Calculations on a neutral oxygen vacancy in Ba3In2O6 (space group I4/mmm) (Wyckoff position 8g (0, 0.5, 0.08), O-rich limit) with r²SCAN yield an energy of formation of 3.78 eV.
Calculations on a neutral silicon vacancy in Zr3SiO8 (space group I-42m) (Si-rich chemical potentials) with r²SCAN yield an energy of formation of 12.87 eV.
Calculations on a neutral Cu vacancy in CuAuSn (space group I4/mmm) (Cu-rich) with r²SCAN yield an energy of formation of 0.02 eV.
With r²SCAN, we obtain for a neutral zinc vacancy in ordered Mg0.5Cd0.25Zn0.25S (space group I-42m) (Zn-rich chemical potentials) an energy of formation of 4.88 eV.
With r²SCAN, we obtain for a neutral molybdenum vacancy in Mo2C (space group P-31m) (Mo-rich chemical potentials) an energy of formation of 2.22 eV.
Calculations on a neutral boron vacancy in perovskite-type ErRh3B (B-rich chemical potentials) with r²SCAN yield an energy of formation of 1.62 eV.
With r²SCAN, we obtain for a neutral bismuth vacancy in Zr4MnBi2 (space group I4/mcm) (Bi-rich chemical potentials) an energy of formation of 3.39 eV.
Calculations on a neutral boron vacancy in Ba2B10O17 (space group P-1) (2i site at (0.25, 0.11, 0.7), B-rich conditions) with r²SCAN yield an energy of formation of 9.43 eV.
Calculations on a neutral iron vacancy in monoclinic FeGe (Fe-rich growth conditions, 2c site at fractional coordinates (0, 0, 0.5)) with r²SCAN yield an energy of formation of 0.34 eV.
Calculations on a neutral tellurium vacancy in ordered AgTe0.5S1.5 (space group Cc) (Te-rich chemical potentials) with r²SCAN (remark: ends as S on Te's site beside a vacancy of S) yield an energy of formation of 1.00 eV.
With r²SCAN, we obtain for a neutral In vacancy in Tm2Pd2In (space group P4/mbm) (In-rich) (remark: ends as Pd on In's site beside a vacancy of Pd) an energy of formation of 2.06 eV.
Calculations on a neutral silver vacancy in delafossite AgAlO2 (space group R-3m) (Ag-rich chemical potentials) with r²SCAN yield an energy of formation of 1.41 eV.
With r²SCAN, we obtain for a neutral barium vacancy in BaGa4O7 (space group P63/m) (Ba-rich chemical potentials) an energy of formation of 10.42 eV.
With r²SCAN, we obtain for a neutral manganese vacancy in Mn3Pd5 (space group Cmmm) (2a site (0, 0, 0), Mn-rich conditions) an energy of formation of 2.40 eV.
Calculations on a neutral silicon vacancy in D88 Ti5Si3 (Si-rich chemical potentials) with r²SCAN yield an energy of formation of 4.03 eV.
Calculations on a neutral O vacancy in V3O7 (space group C2/c) (site 8f at 0.1 0.24 0.59, O-rich) with r2SCAN+U yield an energy of formation of 2.22 eV.